Computed values

With DFT (PBEsol), we obtain for Ta diffusion along the (20-21)[1-210] symmetric tilt grain boundary in hcp Ru (remark: the same calculation in r2SCAN missed its lab check) a Ta–V pair migration energy along [1-210] (Ru sites) of 2.20 eV and a Ta–V pair migration energy along [10-1-4] (Ru sites) of 3.48 eV.